LAK run on Ta₃NbP₄ (P3m1, trigonal) (remark: doubtful: it includes the strain energy of another functional's geometry) finished: E_f = -0.14 eV atom⁻¹
LDA run on cubic SrTiO₃, +0.75% (001) biaxial strain finished: conduction-band effective mass = 0.52 mₑ [measured: SrTiO3 (Pm-3m): electron mass 1.3 m_e (density-of-states, degenerate n-type, Schottky barrier tunnelling)]